Relaxed structures from a DFT study of Pb substituting for Al at the Σ9 (221)[1-10] symmetric tilt grain boundary in fcc Al; one Pb atom per 0.48 nm² of boundary, pulled along its normal at 0 K with the lateral lattice held, 80-site bicrystal 5.6 Å across at its narrowest with boundaries 14 Å apart

They can include metastable forms, forms that only their symmetry keeps from distorting, and reference structures, such as a clean host or a free molecule. Many lattices were held, and may come from another functional. Learned potentials proposed many of the starting structures, and made any amorphous part.

A periodic cell (78 Al and 2 Pb atoms), relaxed in PBEsol with the lattice held, which leaves a tensile stress of 3.6 GPa along z:
80
Lattice="5.6798 0 0 2.8399 8.5197 0 0 0 29.2708" pbc="T T T"
Pb 2.83 7.23 0.52
Al 4.289 4.633 0.827
Al 7.066 4.627 0.83
Al 5.672 7.279 1.33
Al 1.418 1.367 1.916
Al 4.252 1.365 1.914
Al 2.838 3.604 2.943
Al 5.674 3.62 2.969
Al 4.238 6.056 3.48
Al 7.111 6.055 3.48
Al 2.834 8.468 4.049
Al 5.675 8.466 4.041
Al 1.416 2.269 4.956
Al 4.252 2.265 4.96
Al 2.831 4.703 5.612
Al 5.673 4.721 5.593
Al 4.253 7.093 6.24
Al 7.09 7.093 6.232
Al 2.828 0.921 6.973
Al 5.677 0.917 6.965
Al 4.255 3.346 7.654
Al 1.407 3.35 7.662
Al 2.833 5.693 8.395
Al 5.67 5.693 8.387
Al 4.25 8.065 9.033
Al 7.092 8.083 9.015
Al 2.831 2.002 9.666
Al 5.668 1.998 9.671
Al 4.249 4.321 10.586
Al 7.09 4.319 10.578
Al 2.813 6.732 11.147
Al 5.685 6.73 11.147
Al 1.41 0.647 11.658
Al 4.246 0.663 11.684
Al 2.832 2.903 12.712
Al 5.667 2.9 12.711
Al 4.252 5.507 13.297
Al 2.857 8.159 13.796
Al 5.634 8.152 13.799
Pb 7.094 5.554 14.11
Al 4.256 3.211 15.233
Al 1.418 2.915 15.287
Al 4.258 6.817 16.117
Al 2.863 0.803 16.234
Al 5.653 0.805 16.234
Al 7.1 6.996 16.852
Al 2.844 4.632 17.323
Al 5.671 4.632 17.317
Al 1.42 2.325 18.185
Al 4.257 2.322 18.188
Al 2.856 8.448 18.891
Al 5.655 8.444 18.894
Al 4.256 6.09 19.432
Al 7.094 6.091 19.522
Al 2.835 3.774 20.222
Al 5.676 3.771 20.212
Al 1.418 1.409 20.937
Al 4.251 1.395 20.916
Al 2.835 7.557 21.606
Al 5.673 7.555 21.635
Al 4.254 5.227 22.266
Al 7.092 5.224 22.296
Al 2.836 2.867 22.985
Al 5.669 2.854 22.964
Al 1.412 0.491 23.688
Al 4.253 0.488 23.678
Al 2.833 6.69 24.379
Al 5.671 6.692 24.467
Al 4.273 4.338 25.007
Al 7.071 4.334 25.011
Al 2.832 1.94 25.711
Al 5.669 1.938 25.715
Al 4.255 8.15 26.581
Al 7.083 8.15 26.577
Al 2.827 5.785 27.05
Al 1.436 3.454 27.667
Al 4.225 3.458 27.666
Al 5.669 5.963 27.774
Al 5.669 1.345 28.61
Al 2.83 1.049 28.666

A periodic cell (78 Al and 2 Pb atoms), relaxed in PBEsol with the lattice held, which leaves a tensile stress of 5.4 GPa along z:
80
Lattice="5.6798 0 0 2.8399 8.5197 0 0 0 30.0992" pbc="T T T"
Pb 2.824 7.14 0.462
Al 4.277 4.476 0.874
Al 7.069 4.466 0.876
Al 5.667 7.197 1.395
Al 1.414 1.29 1.931
Al 4.25 1.289 1.929
Al 2.834 3.519 3.061
Al 5.67 3.542 3.084
Al 4.233 6.002 3.567
Al 7.108 6.001 3.57
Al 2.83 8.434 4.144
Al 5.671 8.436 4.131
Al 1.412 2.224 5.124
Al 4.25 2.218 5.129
Al 5.67 4.702 5.733
Al 2.828 4.684 5.759
Al 4.25 7.078 6.404
Al 7.089 7.077 6.398
Al 2.826 0.901 7.191
Al 5.674 0.899 7.185
Al 4.253 3.352 7.845
Al 1.405 3.355 7.852
Al 2.83 5.695 8.64
Al 5.668 5.695 8.632
Al 4.248 8.071 9.304
Al 7.09 8.089 9.277
Al 2.829 2.035 9.907
Al 5.667 2.03 9.912
Al 4.248 4.337 10.906
Al 7.089 4.339 10.892
Al 2.811 6.773 11.468
Al 5.686 6.771 11.468
Al 1.408 0.711 11.953
Al 4.243 0.735 11.975
Al 2.831 2.964 13.108
Al 5.667 2.963 13.106
Al 4.259 5.577 13.643
Al 2.846 8.313 14.162
Al 5.638 8.294 14.162
Pb 7.103 5.634 14.575
Al 1.424 2.915 15.723
Al 4.262 3.2 15.673
Al 4.261 6.786 16.438
Al 2.86 0.779 16.729
Al 5.666 0.784 16.73
Al 7.106 6.997 17.401
Al 2.858 4.63 17.808
Al 5.668 4.632 17.805
Al 1.424 2.332 18.705
Al 4.262 2.322 18.719
Al 2.862 8.457 19.452
Al 5.66 8.454 19.455
Al 4.26 6.082 19.987
Al 7.098 6.087 20.085
Al 2.838 3.77 20.805
Al 5.681 3.765 20.792
Al 1.423 1.41 21.53
Al 4.254 1.394 21.51
Al 2.839 7.553 22.212
Al 5.676 7.552 22.241
Al 4.259 5.222 22.896
Al 7.096 5.222 22.925
Al 5.672 2.845 23.607
Al 2.841 2.86 23.627
Al 1.415 0.489 24.344
Al 4.257 0.485 24.333
Al 2.838 6.687 25.051
Al 5.675 6.693 25.151
Al 4.275 4.321 25.681
Al 7.073 4.317 25.686
Al 2.834 1.933 26.418
Al 5.672 1.923 26.432
Al 4.266 8.143 27.331
Al 7.076 8.144 27.329
Al 2.829 5.778 27.736
Al 1.43 3.472 28.408
Al 4.236 3.476 28.406
Al 5.671 5.988 28.699
Al 5.67 1.341 29.413
Al 2.831 1.056 29.462

A periodic cell (78 Al and 2 Pb atoms), relaxed in PBEsol with the lattice held, which leaves a tensile stress of 6.1 GPa along z:
80
Lattice="5.6798 0 0 2.8399 8.5197 0 0 0 30.9276" pbc="T T T"
Al 4.124 3.873 0.621
Pb 2.699 6.773 0.648
Al 6.939 3.869 0.653
Al 5.538 7.591 1.663
Al 1.255 1.481 2.336
Al 4.143 1.478 2.316
Al 2.673 3.89 3.125
Al 5.507 3.939 3.131
Al 4.078 6.308 3.792
Al 6.952 6.302 3.794
Al 2.67 0.166 4.485
Al 5.508 0.16 4.513
Al 1.234 2.538 5.252
Al 4.074 2.534 5.263
Al 2.648 4.922 5.989
Al 5.489 4.94 5.963
Al 4.074 7.308 6.679
Al 6.908 7.304 6.671
Al 2.636 1.173 7.389
Al 5.485 1.174 7.384
Al 1.211 3.565 8.115
Al 4.059 3.565 8.116
Al 2.635 5.929 8.856
Al 5.47 5.923 8.852
Al 4.036 8.302 9.532
Al 6.882 8.314 9.498
Al 2.597 2.192 10.223
Al 5.438 2.189 10.231
Al 6.912 4.545 11.045
Al 4.052 4.533 11.076
Al 2.612 6.93 11.721
Al 5.47 6.942 11.689
Al 1.091 0.831 12.344
Al 3.931 0.819 12.309
Al 5.503 3.264 13.226
Al 2.628 3.176 13.339
Al 4.285 5.724 13.916
Al 2.13 0.011 14.747
Pb 7.17 6.048 14.738
Al 5.015 0.98 14.81
Al 4.369 3.592 15.879
Al 1.557 2.953 16.064
Al 4.485 6.498 16.808
Al 3.333 0.827 17.102
Al 0.504 0.529 17.224
Al 7.341 6.836 17.786
Al 5.892 4.443 18.228
Al 3.061 4.438 18.284
Al 1.694 2.151 19.187
Al 4.545 2.154 19.239
Al 3.095 8.245 19.94
Al 5.899 8.248 19.85
Al 4.49 5.847 20.449
Al 7.322 5.849 20.511
Al 5.913 3.527 21.337
Al 3.065 3.547 21.359
Al 4.474 1.131 22.015
Al 1.647 1.152 22.034
Al 3.05 7.262 22.694
Al 5.886 7.264 22.673
Al 4.478 4.955 23.458
Al 7.289 4.958 23.482
Al 3.042 2.546 24.177
Al 5.87 2.513 24.165
Al 4.425 0.104 24.849
Al 1.628 0.111 24.856
Al 3.037 6.373 25.606
Al 1.582 4.024 26.203
Al 4.479 4.039 26.211
Al 5.876 6.589 26.466
Al 2.989 1.5 26.979
Al 5.837 1.5 26.988
Al 2.947 5.601 28.338
Al 4.38 8.09 28.663
Al 7.211 8.102 28.675
Al 4.381 3.147 28.87
Al 1.545 3.169 28.89
Al 5.737 5.641 29.54
Al 2.911 1.277 30.617
Al 5.752 1.333 30.625

A periodic cell (78 Al and 2 Pb atoms), relaxed in PBEsol with the lattice held, which leaves a tensile stress of 7.3 GPa along z:
80
Lattice="5.6798 0 0 2.8399 8.5197 0 0 0 31.7561" pbc="T T T"
Al 3.544 3.372 0.423
Al 6.359 3.379 0.426
Pb 2.108 6.255 0.748
Al 4.948 7.539 1.784
Al 0.668 1.346 2.5
Al 3.563 1.344 2.496
Al 2.118 3.739 3.09
Al 4.958 3.792 3.06
Al 3.529 6.106 3.905
Al 6.389 6.104 3.911
Al 4.96 8.48 4.654
Al 7.802 8.471 4.664
Al 3.544 2.358 5.345
Al 6.381 2.358 5.351
Al 2.123 4.697 6.111
Al 4.962 4.715 6.106
Al 3.546 7.091 6.848
Al 6.383 7.087 6.841
Al 4.967 0.953 7.544
Al 2.122 0.949 7.552
Al 3.549 3.306 8.306
Al 6.384 3.301 8.314
Al 2.129 5.688 9.013
Al 4.966 5.684 9.008
Al 6.389 8.077 9.748
Al 3.549 8.058 9.753
Al 2.128 1.897 10.513
Al 4.97 1.896 10.506
Al 3.552 4.295 11.202
Al 6.39 4.304 11.192
Al 7.802 6.669 11.949
Al 4.983 6.667 11.954
Al 0.714 0.463 12.794
Al 3.554 0.515 12.768
Al 2.109 2.91 13.361
Al 5.003 2.909 13.354
Al 3.563 5.234 14.073
Pb 6.401 6.515 15.109
Al 2.124 0.873 15.435
Al 4.99 0.88 15.427
Al 2.146 3.712 16.171
Al 4.972 3.716 16.172
Al 0.717 1.705 17.814
Al 3.557 1.696 17.806
Al 4.973 7.631 18.067
Al 7.823 7.632 18.079
Al 3.557 5.047 18.388
Al 6.398 5.034 18.381
Al 2.135 2.97 20.013
Al 4.971 2.971 20.022
Al 0.711 0.312 20.403
Al 3.551 0.304 20.387
Al 2.135 6.201 20.741
Al 4.974 6.199 20.733
Al 3.548 4.134 22.32
Al 6.39 4.134 22.317
Al 2.127 1.528 22.662
Al 4.966 1.529 22.657
Al 3.546 7.418 23.025
Al 6.388 7.423 23.02
Al 2.122 5.346 24.593
Al 4.964 5.349 24.587
Al 3.542 2.72 24.953
Al 6.383 2.718 24.956
Al 2.122 0.114 25.294
Al 4.96 0.113 25.296
Al 3.538 6.569 26.878
Al 6.376 6.566 26.873
Al 2.118 3.943 27.227
Al 4.959 3.934 27.211
Al 0.699 1.277 27.591
Al 3.535 1.276 27.599
Al 4.953 7.721 29.226
Al 7.793 7.736 29.231
Al 3.537 5.136 29.54
Al 6.367 5.136 29.54
Al 2.113 2.549 29.807
Al 4.953 2.543 29.799
Al 0.695 0.537 31.443
Al 3.524 0.535 31.443

A periodic cell (78 Al and 2 Pb atoms), relaxed in PBEsol with the lattice held, which leaves a tensile stress of 8.6 GPa along z:
80
Lattice="5.6798 0 0 2.8399 8.5197 0 0 0 32.5845" pbc="T T T"
Al 3.545 3.259 0.414
Al 6.361 3.261 0.419
Pb 2.103 6.152 0.802
Al 4.948 7.477 1.882
Al 0.67 1.291 2.581
Al 3.561 1.29 2.583
Al 4.959 3.748 3.129
Al 2.119 3.693 3.172
Al 3.531 6.053 4.049
Al 6.389 6.051 4.057
Al 4.96 8.444 4.797
Al 7.803 8.438 4.802
Al 3.546 2.339 5.47
Al 6.381 2.341 5.478
Al 2.126 4.672 6.305
Al 4.963 4.691 6.292
Al 3.546 7.081 7.033
Al 6.385 7.076 7.026
Al 2.124 0.956 7.724
Al 4.967 0.959 7.719
Al 3.549 3.3 8.542
Al 6.385 3.297 8.547
Al 2.129 5.7 9.239
Al 4.967 5.695 9.231
Al 3.55 8.084 9.974
Al 6.387 8.102 9.963
Al 2.126 1.917 10.795
Al 4.97 1.914 10.789
Al 3.552 4.331 11.468
Al 6.389 4.337 11.462
Al 4.981 6.72 12.22
Al 7.803 6.723 12.212
Al 0.711 0.508 13.133
Al 3.552 0.562 13.095
Al 2.108 2.963 13.683
Al 4.999 2.967 13.682
Al 3.557 5.296 14.387
Pb 6.397 6.621 15.457
Al 4.978 0.998 15.84
Al 2.114 0.991 15.853
Al 2.137 3.815 16.564
Al 4.961 3.819 16.567
Al 0.705 1.789 18.293
Al 3.545 1.784 18.29
Al 4.964 7.7 18.603
Al 7.81 7.699 18.613
Al 3.544 5.077 18.875
Al 6.384 5.072 18.856
Al 2.123 3.03 20.569
Al 4.961 3.029 20.575
Al 0.703 0.368 20.947
Al 3.542 0.363 20.935
Al 2.123 6.218 21.27
Al 4.963 6.216 21.266
Al 3.54 4.166 22.931
Al 6.381 4.167 22.932
Al 2.122 1.541 23.253
Al 4.96 1.541 23.25
Al 3.54 7.407 23.597
Al 6.38 7.412 23.594
Al 2.118 5.358 25.259
Al 4.958 5.362 25.255
Al 3.539 2.71 25.602
Al 6.38 2.71 25.603
Al 2.12 0.085 25.922
Al 4.959 0.082 25.92
Al 3.535 6.556 27.587
Al 6.374 6.552 27.585
Al 2.118 3.89 27.919
Al 4.958 3.885 27.906
Al 0.7 1.221 28.278
Al 3.537 1.221 28.282
Al 4.955 7.693 29.979
Al 7.795 7.699 29.996
Al 3.535 5.071 30.249
Al 6.369 5.071 30.248
Al 2.115 2.464 30.56
Al 4.955 2.46 30.557
Al 0.701 0.436 32.287
Al 3.526 0.436 32.288

A periodic cell (78 Al and 2 Pb atoms), relaxed in PBEsol with the lattice held, which leaves a tensile stress of 9.0 GPa along z:
80
Lattice="5.6798 0 0 2.8399 8.5197 0 0 0 32.9987" pbc="T T T"
Al 3.548 3.206 0.418
Al 6.369 3.193 0.431
Pb 2.105 6.128 0.924
Al 4.952 7.439 1.932
Al 0.67 1.25 2.619
Al 3.563 1.254 2.616
Al 2.119 3.661 3.205
Al 4.96 3.721 3.163
Al 3.53 6.013 4.136
Al 6.385 6.011 4.142
Al 4.958 8.418 4.859
Al 7.8 8.414 4.872
Al 3.543 2.332 5.512
Al 6.378 2.334 5.522
Al 2.123 4.651 6.418
Al 4.959 4.666 6.407
Al 3.543 7.071 7.124
Al 6.38 7.066 7.118
Al 2.119 0.963 7.786
Al 4.961 0.966 7.777
Al 3.543 3.29 8.681
Al 6.38 3.287 8.689
Al 4.96 5.7 9.347
Al 2.123 5.705 9.351
Al 6.38 8.122 10.045
Al 3.543 8.107 10.055
Al 4.963 1.917 10.948
Al 2.118 1.921 10.958
Al 3.543 4.354 11.612
Al 6.382 4.358 11.6
Al 4.971 6.761 12.329
Al 7.796 6.765 12.32
Al 0.702 0.532 13.308
Al 3.543 0.592 13.267
Al 2.098 3 13.856
Al 4.991 3.002 13.852
Al 3.551 5.336 14.535
Pb 6.401 6.644 15.544
Al 4.976 1.057 16.042
Al 2.117 1.048 16.052
Al 2.133 3.864 16.778
Al 4.957 3.872 16.773
Al 0.702 1.808 18.53
Al 3.543 1.802 18.528
Al 4.965 7.725 18.921
Al 7.807 7.723 18.926
Al 3.542 5.095 19.128
Al 6.381 5.098 19.103
Al 2.12 3.059 20.839
Al 4.959 3.055 20.84
Al 0.703 0.395 21.239
Al 3.543 0.394 21.233
Al 2.123 6.217 21.556
Al 4.963 6.217 21.554
Al 3.54 4.172 23.234
Al 6.379 4.173 23.236
Al 2.121 1.549 23.549
Al 4.96 1.549 23.547
Al 3.54 7.408 23.893
Al 6.381 7.413 23.891
Al 2.119 5.359 25.578
Al 4.959 5.367 25.575
Al 3.541 2.703 25.917
Al 6.382 2.706 25.919
Al 2.121 0.083 26.234
Al 4.961 0.082 26.232
Al 3.538 6.557 27.913
Al 6.379 6.559 27.912
Al 2.121 3.861 28.233
Al 4.96 3.859 28.227
Al 0.703 1.2 28.628
Al 3.542 1.198 28.63
Al 4.961 7.68 30.338
Al 7.802 7.678 30.364
Al 3.539 5.051 30.546
Al 6.377 5.052 30.537
Al 2.12 2.455 30.94
Al 4.961 2.45 30.939
Al 0.705 0.382 32.692
Al 3.529 0.39 32.691

A periodic cell (78 Al and 2 Pb atoms), relaxed in RPBE with the lattice held, which leaves a compressive stress of 1.4 GPa along z:
80
Lattice="5.7459 0 0 2.8729 8.6188 0 0 0 27.9353" pbc="T T T"
Al 4.358 4.904 0.702
Al 7.118 4.907 0.705
Pb 2.873 7.442 0.676
Al 5.744 7.451 1.215
Al 1.44 1.506 1.842
Al 4.292 1.504 1.843
Al 2.865 3.764 2.712
Al 5.738 3.75 2.753
Al 4.295 6.17 3.33
Al 7.181 6.17 3.328
Al 5.739 8.599 3.852
Al 8.613 8.606 3.864
Al 1.434 2.34 4.675
Al 4.296 2.34 4.678
Al 5.738 4.777 5.348
Al 2.865 4.764 5.351
Al 4.302 7.18 5.958
Al 7.172 7.183 5.951
Al 2.862 0.94 6.627
Al 5.74 0.938 6.623
Al 1.425 3.366 7.345
Al 4.303 3.364 7.341
Al 2.866 5.741 8.017
Al 5.736 5.744 8.01
Al 4.3 8.146 8.62
Al 7.173 8.159 8.616
Al 2.869 1.964 9.29
Al 5.731 1.964 9.292
Al 4.299 4.324 10.115
Al 7.172 4.317 10.104
Al 2.856 6.753 10.64
Al 5.742 6.753 10.638
Al 1.426 0.554 11.215
Al 4.299 0.54 11.256
Al 2.879 2.802 12.125
Al 5.73 2.797 12.125
Al 4.289 5.471 12.753
Pb 7.159 5.48 13.294
Al 2.914 8.014 13.263
Al 5.674 8.02 13.265
Al 4.314 3.274 14.543
Al 1.444 2.991 14.617
Al 2.924 0.906 15.423
Al 5.711 0.906 15.421
Al 4.313 7.046 15.696
Al 7.186 7.13 15.92
Al 2.869 4.734 16.505
Al 5.759 4.732 16.506
Al 4.314 2.391 17.336
Al 1.444 2.366 17.351
Al 2.893 8.548 17.973
Al 5.735 8.545 17.975
Al 4.314 6.185 18.548
Al 7.186 6.184 18.589
Al 2.877 3.834 19.277
Al 5.749 3.833 19.272
Al 1.441 1.415 19.973
Al 4.311 1.41 19.956
Al 2.877 7.64 20.622
Al 5.748 7.637 20.636
Al 4.312 5.284 21.267
Al 7.183 5.282 21.281
Al 2.876 2.892 21.948
Al 5.746 2.888 21.931
Al 1.439 0.469 22.631
Al 4.31 0.469 22.626
Al 2.874 6.738 23.315
Al 5.747 6.736 23.356
Al 4.326 4.377 23.928
Al 7.168 4.373 23.931
Al 2.874 1.912 24.568
Al 5.745 1.937 24.552
Al 4.3 8.189 25.398
Al 7.19 8.188 25.397
Al 2.873 5.792 25.983
Al 5.744 5.876 26.207
Al 1.479 3.397 26.484
Al 4.265 3.397 26.48
Al 5.742 1.311 27.286
Al 2.869 1.029 27.36

A periodic cell (78 Al and 2 Pb atoms), relaxed in RPBE with the lattice held, which leaves a tensile stress of 1.2 GPa along z:
80
Lattice="5.7459 0 0 2.8729 8.6188 0 0 0 28.7734" pbc="T T T"
Pb 2.855 7.373 0.571
Al 4.337 4.797 0.771
Al 7.11 4.796 0.778
Al 5.729 7.406 1.312
Al 1.429 1.433 1.914
Al 4.292 1.431 1.914
Al 2.856 3.701 2.845
Al 5.726 3.705 2.884
Al 4.275 6.144 3.437
Al 7.179 6.142 3.436
Al 5.729 8.571 3.989
Al 8.601 8.574 3.991
Al 1.421 2.312 4.847
Al 4.286 2.312 4.852
Al 2.852 4.752 5.52
Al 5.726 4.77 5.51
Al 4.291 7.171 6.142
Al 7.16 7.173 6.134
Al 2.849 0.932 6.842
Al 5.729 0.927 6.833
Al 4.292 3.37 7.544
Al 1.412 3.374 7.553
Al 5.724 5.749 8.244
Al 2.854 5.747 8.253
Al 4.287 8.149 8.876
Al 7.161 8.168 8.865
Al 2.854 1.99 9.535
Al 5.719 1.989 9.539
Al 4.287 4.35 10.398
Al 7.16 4.346 10.395
Al 5.737 6.776 10.949
Al 2.833 6.778 10.951
Al 1.412 0.597 11.502
Al 4.282 0.6 11.54
Al 2.862 2.873 12.472
Al 5.724 2.866 12.472
Al 4.285 5.516 13.076
Al 2.888 8.126 13.61
Al 5.662 8.125 13.613
Pb 7.157 5.547 13.816
Al 1.45 2.942 15.028
Al 4.319 3.259 14.962
Al 2.932 0.851 15.928
Al 5.724 0.854 15.93
Al 4.325 6.988 16.083
Al 7.202 7.094 16.507
Al 2.887 4.694 17.016
Al 5.763 4.693 17.015
Al 1.455 2.353 17.874
Al 4.324 2.361 17.872
Al 2.908 8.54 18.548
Al 5.74 8.535 18.549
Al 4.324 6.164 19.103
Al 7.196 6.163 19.178
Al 2.887 3.82 19.87
Al 5.759 3.818 19.863
Al 1.452 1.418 20.579
Al 4.32 1.406 20.561
Al 2.888 7.639 21.239
Al 5.756 7.637 21.264
Al 4.323 5.284 21.896
Al 7.191 5.282 21.922
Al 2.885 2.896 22.6
Al 5.754 2.885 22.582
Al 1.447 0.484 23.297
Al 4.318 0.483 23.29
Al 2.882 6.758 23.983
Al 5.755 6.757 24.057
Al 4.34 4.386 24.61
Al 7.171 4.382 24.615
Al 2.884 1.942 25.288
Al 5.754 1.949 25.287
Al 4.315 8.228 26.147
Al 7.191 8.227 26.143
Al 2.881 5.826 26.653
Al 5.751 5.931 27.076
Al 1.487 3.449 27.234
Al 4.279 3.449 27.229
Al 5.751 1.359 28.132
Al 2.875 1.042 28.197

A periodic cell (78 Al and 2 Pb atoms), relaxed in RPBE with the lattice held, which leaves a tensile stress of 2.9 GPa along z:
80
Lattice="5.7459 0 0 2.8729 8.6188 0 0 0 29.6114" pbc="T T T"
Pb 2.868 7.319 0.478
Al 4.324 4.655 0.855
Al 7.132 4.663 0.866
Al 5.741 7.34 1.385
Al 1.432 1.358 1.96
Al 4.294 1.355 1.957
Al 2.86 3.624 2.991
Al 5.729 3.641 3.017
Al 4.277 6.108 3.537
Al 7.188 6.106 3.539
Al 2.858 8.548 4.111
Al 5.733 8.546 4.109
Al 1.421 2.28 5.024
Al 4.292 2.276 5.029
Al 2.854 4.744 5.686
Al 5.729 4.763 5.664
Al 4.293 7.162 6.321
Al 7.163 7.162 6.312
Al 5.733 0.915 7.049
Al 2.849 0.92 7.057
Al 4.294 3.376 7.744
Al 1.411 3.381 7.752
Al 2.855 5.752 8.491
Al 5.725 5.752 8.481
Al 4.287 8.152 9.137
Al 7.163 8.172 9.115
Al 2.851 2.02 9.772
Al 5.721 2.017 9.778
Al 4.287 4.369 10.694
Al 7.161 4.367 10.691
Al 2.83 6.809 11.265
Al 5.741 6.808 11.262
Al 1.411 0.655 11.784
Al 4.28 0.671 11.81
Al 2.859 2.942 12.842
Al 5.722 2.936 12.842
Al 4.297 5.577 13.418
Al 2.87 8.268 13.943
Al 5.677 8.25 13.943
Pb 7.174 5.601 14.32
Al 1.451 2.874 15.442
Al 4.32 3.208 15.402
Al 4.32 6.858 16.279
Al 2.918 0.76 16.433
Al 5.736 0.766 16.439
Al 7.202 7.051 17.105
Al 2.896 4.654 17.522
Al 5.752 4.654 17.516
Al 1.456 2.33 18.389
Al 4.324 2.323 18.399
Al 2.911 8.533 19.132
Al 5.736 8.529 19.137
Al 4.324 6.144 19.653
Al 7.193 6.147 19.77
Al 5.759 3.799 20.441
Al 2.886 3.803 20.454
Al 1.455 1.42 21.186
Al 4.319 1.403 21.164
Al 2.888 7.641 21.861
Al 5.757 7.639 21.899
Al 4.323 5.283 22.51
Al 7.192 5.28 22.55
Al 2.887 2.899 23.247
Al 5.753 2.881 23.225
Al 1.448 0.503 23.97
Al 4.321 0.499 23.957
Al 2.886 6.774 24.64
Al 5.756 6.778 24.758
Al 4.345 4.392 25.269
Al 7.169 4.388 25.28
Al 2.885 1.98 26.013
Al 5.756 1.972 26.022
Al 4.327 8.268 26.898
Al 7.182 8.267 26.89
Al 2.882 5.87 27.304
Al 1.478 3.541 27.98
Al 4.297 3.543 27.969
Al 5.753 6.067 28.145
Al 2.88 1.097 29.009
Al 5.754 1.432 28.971

A periodic cell (78 Al and 2 Pb atoms), relaxed in RPBE with the lattice held, which leaves a tensile stress of 4.6 GPa along z:
80
Lattice="5.7459 0 0 2.8729 8.6188 0 0 0 30.4495" pbc="T T T"
Pb 2.87 7.243 0.424
Al 4.318 4.498 0.895
Al 7.141 4.511 0.905
Al 5.742 7.258 1.452
Al 1.432 1.291 1.977
Al 4.294 1.289 1.974
Al 2.861 3.551 3.107
Al 5.73 3.575 3.13
Al 4.277 6.061 3.628
Al 7.19 6.059 3.633
Al 2.862 8.522 4.21
Al 5.735 8.523 4.202
Al 1.424 2.244 5.191
Al 4.295 2.237 5.195
Al 2.857 4.73 5.836
Al 5.732 4.75 5.806
Al 4.297 7.153 6.489
Al 7.168 7.152 6.479
Al 2.854 0.908 7.274
Al 5.737 0.904 7.267
Al 1.416 3.392 7.944
Al 4.299 3.387 7.938
Al 2.859 5.76 8.738
Al 5.73 5.76 8.728
Al 4.294 8.164 9.407
Al 7.17 8.184 9.378
Al 2.856 2.059 10.016
Al 5.728 2.053 10.022
Al 4.294 4.39 11.016
Al 7.167 4.391 11.009
Al 2.837 6.856 11.584
Al 5.749 6.855 11.583
Al 1.419 0.722 12.081
Al 4.287 0.747 12.104
Al 2.864 3.007 13.243
Al 5.727 3.005 13.242
Al 4.307 5.657 13.763
Al 2.871 8.435 14.316
Al 5.694 8.407 14.314
Pb 7.186 5.685 14.785
Al 1.448 2.87 15.875
Al 4.317 3.173 15.851
Al 4.314 6.841 16.604
Al 2.901 0.739 16.938
Al 5.739 0.746 16.942
Al 7.197 7.056 17.662
Al 2.899 4.657 18
Al 5.738 4.659 17.998
Al 1.447 2.344 18.915
Al 4.317 2.33 18.936
Al 2.905 8.55 19.702
Al 5.73 8.545 19.707
Al 4.316 6.141 20.209
Al 7.185 6.151 20.345
Al 2.878 3.807 21.041
Al 5.753 3.801 21.025
Al 1.447 1.429 21.786
Al 4.311 1.411 21.766
Al 2.881 7.644 22.474
Al 5.749 7.645 22.516
Al 4.316 5.286 23.144
Al 7.184 5.286 23.187
Al 2.882 2.901 23.894
Al 5.746 2.882 23.875
Al 1.44 0.511 24.635
Al 4.314 0.505 24.622
Al 2.88 6.779 25.316
Al 5.749 6.791 25.455
Al 4.336 4.385 25.95
Al 7.161 4.381 25.962
Al 2.877 1.982 26.725
Al 5.748 1.968 26.749
Al 4.326 8.274 27.667
Al 7.165 8.275 27.664
Al 2.871 5.875 27.997
Al 1.459 3.57 28.728
Al 4.298 3.574 28.715
Al 5.745 6.09 29.058
Al 2.873 1.144 29.812
Al 5.744 1.447 29.795

A periodic cell (78 Al and 2 Pb atoms), relaxed in RPBE with the lattice held, which leaves a tensile stress of 5.1 GPa along z:
80
Lattice="5.7459 0 0 2.8729 8.6188 0 0 0 31.2875" pbc="T T T"
Pb 2.857 6.887 0.645
Al 1.42 3.837 0.756
Al 4.315 3.835 0.756
Al 5.732 7.47 1.667
Al 1.406 1.3 2.275
Al 4.323 1.292 2.276
Al 2.868 3.716 3.215
Al 5.738 3.764 3.228
Al 4.287 6.179 3.83
Al 7.192 6.178 3.832
Al 2.865 8.592 4.511
Al 5.739 8.596 4.501
Al 1.428 2.349 5.328
Al 4.302 2.345 5.334
Al 2.864 4.771 6.046
Al 5.739 4.795 6.019
Al 4.304 7.181 6.722
Al 7.173 7.18 6.707
Al 5.743 0.957 7.447
Al 2.862 0.957 7.453
Al 1.425 3.386 8.177
Al 4.306 3.386 8.171
Al 2.868 5.777 8.925
Al 5.738 5.777 8.909
Al 4.302 8.165 9.605
Al 7.177 8.19 9.576
Al 2.865 1.998 10.287
Al 5.74 1.994 10.292
Al 4.302 4.361 11.131
Al 7.175 4.364 11.127
Al 2.849 6.785 11.792
Al 5.754 6.783 11.794
Al 1.431 0.583 12.39
Al 4.301 0.63 12.403
Al 2.847 3.043 13.368
Al 5.759 3.036 13.369
Al 4.304 5.496 13.955
Al 2.858 0.474 14.858
Al 5.753 0.46 14.856
Pb 7.177 6.023 14.985
Al 1.442 2.875 16.046
Al 4.314 2.934 16.016
Al 4.309 7.009 16.738
Al 2.87 0.823 17.617
Al 5.752 0.836 17.614
Al 2.898 4.598 18.002
Al 5.739 4.607 18.041
Al 7.201 7.063 18.203
Al 1.44 2.504 19.503
Al 4.307 2.488 19.536
Al 4.299 6.022 20.296
Al 2.897 8.579 20.318
Al 5.716 8.567 20.326
Al 7.178 6.175 20.909
Al 2.884 3.889 21.709
Al 5.734 3.868 21.672
Al 4.304 1.429 22.372
Al 1.436 1.456 22.377
Al 2.881 7.607 23.055
Al 5.727 7.607 23.067
Al 4.318 5.284 23.837
Al 7.164 5.284 23.85
Al 2.868 2.843 24.536
Al 5.735 2.816 24.531
Al 1.439 0.403 25.235
Al 4.286 0.382 25.2
Al 2.867 6.717 25.993
Al 4.33 4.328 26.58
Al 7.147 4.318 26.586
Al 5.745 6.878 26.642
Al 2.864 1.785 27.371
Al 5.732 1.77 27.404
Al 2.846 5.84 28.703
Al 4.307 8.302 28.892
Al 7.15 8.31 28.926
Al 1.419 3.442 29.288
Al 4.298 3.451 29.288
Al 5.729 5.894 30.159
Al 2.857 1.355 30.914
Al 5.729 1.42 30.881
